DFT results

amorphous phase of In-Ga-Zn-O with 1:3:6 cation stoichiometry, H atom (neighbours Zn at 1.69 Å (which has 4 O), Zn at 1.91 Å (4 O), Zn at 2.00 Å (4 O); nearest O at 2.58 and 2.59 Å) at interstitial H (charge -1; as H on metal; nearest metals Zn at 1.7 Å, Zn at 1.9 Å, Zn at 2.0 Å, Zn at 3.1 Å and Zn at 3.4 Å)
functional: HSE06 on r2SCAN geometries
remark: such values missed their lab check, which had only other elements; a learned potential made the glass; usually not the lowest form at this charge; includes a lasting rearrangement of the glass
²H NMR quadrupolar coupling parameter C_Q: -0.040 MHz
quadrupolar asymmetry: 0.84

amorphous indium-zinc oxide (1:5 In:Zn), H atom (neighbours Zn at 1.70 Å (which has 3 O), In at 2.08 Å (5 O); nearest O at 2.86 and 2.87 Å) at an O vacancy holding one H (charge -1; as H on metal; the missing O was bonded to 2 In and 2 Zn; nearest metals Zn at 1.8 Å, In at 2.3 Å, In at 2.4 Å, Zn at 2.7 Å and Zn at 3.6 Å)
functional: LAK on r2SCAN geometries
remark: such values missed their lab check, which had only other elements; a learned potential made the glass; it may ionize in a larger cell; metals trap two of the electrons, and in HSE06 such forms are almost never as stable as charge +1
²H NMR quadrupolar coupling parameter C_Q: 0.053 MHz
quadrupolar asymmetry: 0.19